r2SCAN on r2SCAN+rVV10 geometries gives a surface O atom (bonded to 2 Al, and to Hf of the adsorbate; 1.7 Å below the adsorbate-free surface's top heavy atom) beside reacted HfCl4 (split into Cl3Hf (on F and O) and Cl (on Al)) on a-Al$_{2}$O$_{3}$ (7.2 F/nm²) (coverage 0.90 per nm²) (remark: one small patch, and a learned potential made the glass; the surface is metastable, as it has a lower form; other products may be lower) a Bader charge of O (ground state) of -1.57 e and a Bader charge of O (with the core hole, counting its charge) of -0.89 e.
rev-vdW-DF2 gives atomic P on the Si-terminated CoSi2(111) surface (2.0 P atoms/nm², most stable site) (remark: this method missed its lab check on pure metals; the thin clean slab is slightly more stable with its upper planes slid) an adsorption energy (P taken from gaseous PH3 minus 3/2 H2, negative if exothermic) of -0.63 eV.
B3LYP-D4/C-PCM gives the second reaction intermediate for Si–N bond cleavage by H$_{3}$PO$_{4}$ in the silicon nitride cluster model Si(NH$_{2}$)$_{3}$-NHSiF$_{3}$ in aqueous solution (3 further explicit waters, etchant at 1 mol/L, associative path; at this point: adduct) a Si-N distance (bond to the leaving group) of 1.757 Å, a Si-O distance (new bond) of 1.802 Å and an angle between the new bond and the bond to the leaving group of 86 degrees.
TASK gives theta-CuGa$_{2}$ (remark: not checked against measurements) a product ρλ of resistivity and mean free path (constant mean free path, along a) of 9.10 ×10⁻¹⁶ Ω m², a product ρλ of resistivity and mean free path (constant mean free path, along c) of 14.3 ×10⁻¹⁶ Ω m² and a product ρλ of resistivity and mean free path (constant mean free path, averaged over directions) of 10.4 ×10⁻¹⁶ Ω m².
r2SCAN+rVV10 gives lone Li atom on a substrate-free pristine 1T-SnS$_{2}$ single layer (where it lands) (remark: the spin state depends on the k-mesh) a Hirshfeld moment of Li of 0.01 μB and a net spin moment of 1 μB.
LAK on r2SCAN geometries predicts that an O atom (bonded to 3 Ga; to 3 Ga and 1 Zn without the defect; 3.04 Å from the defect) at an O vacancy holding one H (charge +1; as H on metal; the missing O was bonded to 1 In and 2 Ga; nearest metals Ga at 1.9 Å, In at 2.5 Å, Ga at 2.9 Å, Ga at 2.9 Å and Ga at 3.3 Å) in amorphous In-Ga-Zn-O (In:Ga:Zn = 1:4:1) (remark: such values missed their lab check; a learned potential made the glass) has a quadrupole coupling C_Q of ¹⁷O of 4.45 MHz.
PBE0-D3(BJ) on r2SCAN+rVV10 geometries gives one Xe atom in hydrogenated amorphous carbon (a-C:H) with 36% H (modelled as C96H54) (remark: not checked against measurements; the glass is a bond-switching model; in some cells the gas is partly an ion, which semilocal DFT favours) a barrier to permeation (highest point of the easiest path through the glass, relative to the free gas, median over 5 cells) of 4.03 eV and a barrier to diffusion (highest point of the easiest path through the glass, relative to the lowest site, median over 5 cells) of 3.95 eV.
r2SCAN + transition-state theory predicts that interstitial hydrogen in amorphous indium gallium zinc oxide (In:Ga:Zn = 2:1:3) (162-atom sample no. 7) (remark: a learned potential made the glass; the activation energy is too high, to judge by measurements) has a log10 of the defect's diffusivity in cm²/s (at 100 °C, Fermi level at the conduction band minimum, with trapping at charge -1) of -17.7, a log10 of the defect's diffusivity in cm²/s (at 200 °C, Fermi level at the conduction band minimum, with trapping at charge -1) of -14.3, a log10 of the defect's diffusivity in cm²/s (at 300 °C, Fermi level at the conduction band minimum, with trapping at charge -1) of -12.1 and a log10 of the defect's diffusivity in cm²/s (at 400 °C, Fermi level at the conduction band minimum, with trapping at charge -1) of -10.5.
r2SCAN + spin-orbit coupling gives LaRhIn [P-62m] (r2SCAN structure) a ballistic conductance per area (across the (0001) plane) of 0.502 ×10¹⁵ S/m², a ballistic conductance per area (across the (10-10) plane) of 0.333 ×10¹⁵ S/m², a ballistic conductance per area (across the (11-20) plane) of 0.338 ×10¹⁵ S/m² and a ballistic conductance per area (across the (10-11) plane) of 0.488 ×10¹⁵ S/m².
r2SCAN + T-matrix and Boltzmann transport predicts that substitutional Fe on the Si site in beta-silicon nitride [P6$_{3}$/m, no. 176] (charge -1, 5 unpaired electrons, no free-carrier scattering, 1e20 defects/cm³, averaged over directions) (remark: this method missed its lab check on dopants that give free carriers; the defect's scattering is probably a little low; leaves out scattering by the defect's spin or reorientation; this method makes the pure crystal's conductivity far too high) has a lattice thermal conductivity at 300 K (with only the defect's force-constant change) of 122 W/(m K).
rev-vdW-DF2//r2SCAN+rVV10 predicts that the reaction N(surface) + 3 HF(g) → 3 F(surface) + NH3(g) on AlN(10$\bar{1}$0) from a bare start, with 3.2 N per nm² substituted, each by 3 F (0.93 nm² cell) (remark: not checked against measurements) has a mean reaction energy (from zero up to this coverage) of -5.70 eV and a mean reaction energy (from 2.2 per nm² up to this coverage) of -4.84 eV.
binary-encounter-Bethe (BEB) theory on Hartree-Fock orbitals with an ωB97M-V threshold predicts that gaseous SnF4(NH3) (name: amminetetrafluorotin) (remark: not checked against measurements) has a peak total electron-impact ionization cross section of 9.01 Å² and an electron energy at the peak of the ionization cross section of 110 eV.